compound	space group	functional	bandgap difference (lowest direct − fundamental, DD-r2SCANH) [eV]
MgHgC2O6	R-3, #148	DD-r2SCANH with spin-orbit coupling	0.65
CaSiP2	I-42d, #122	DD-r2SCANH	0.12
ScAgSe2	P-3m1, #164	DD-r2SCANH with spin-orbit coupling	0.70
CuLuPbS3	Cmcm, #63	DD-r2SCANH with spin-orbit coupling	0.45
Cs2GeCl4	Cmcm, #63	DD-r2SCANH with spin-orbit coupling	0.01
Li2HF	P3m1	DD-r2SCANH	0.07
AlAuS2	R-3m, #166	DD-r2SCANH with spin-orbit coupling	0.39
ZnLiNaS2	P3m1, #156	DD-r2SCANH with spin-orbit coupling	0.00
ZnLuLiN2	P3m1, #156	DD-r2SCANH with spin-orbit coupling	0.00
orthorhombic BeSiN2	-	DD-r2SCANH	0.17
orthorhombic SrH2	-	DD-r2SCANH with spin-orbit coupling	0.81
CsAlBr4	Pnma	DD-r2SCANH with spin-orbit coupling	0.00
HfAl2O5	P2/m, #10	DD-r2SCANH with spin-orbit coupling	0.01
monoclinic Ga2O3	-	DD-r2SCANH with spin-orbit coupling	0.00
AlInCl4	I4_1/a, #88	DD-r2SCANH with spin-orbit coupling	0.04
ZnCsP	P4/nmm, #129	DD-r2SCANH with spin-orbit coupling	0.00
scheelite-type W2LaNaO8	I-4, #82	DD-r2SCANH with spin-orbit coupling	0.09
MgSrAsH	P3m1, #156	DD-r2SCANH with spin-orbit coupling	0.78
CaGeO3 wollastonite	-	DD-r2SCANH with spin-orbit coupling	0.13
GaLaBa2O5	Ima2, #46	DD-r2SCANH with spin-orbit coupling	0.14
NbNaS3	Pna2_1, #33	DD-r2SCANH with spin-orbit coupling	0.00
Ge3F8	C2/m, #12	DD-r2SCANH with spin-orbit coupling	0.01
WZn3N4	I-42m, #121	DD-r2SCANH with spin-orbit coupling	0.12
CoRhB2O6	R-3, #148	DD-r2SCANH with spin-orbit coupling	0.02
ScOI	Pmmn	DD-r2SCANH with spin-orbit coupling	0.00
InCsF3	Fm-3m, #225	DD-r2SCANH with spin-orbit coupling	0.37
post-perovskite SnCaO3	-	DD-r2SCANH with spin-orbit coupling	0.00
CsBrF4	Immm	DD-r2SCANH with spin-orbit coupling	0.00
ramsdellite TiO2	-	DD-r2SCANH	0.14
NaBH4	P42/nmc	DD-r2SCANH	0.06
InCsCl3	Fm-3m, #225	DD-r2SCANH with spin-orbit coupling	0.62
SnGaCuS4	I-4, #82	DD-r2SCANH with spin-orbit coupling	0.00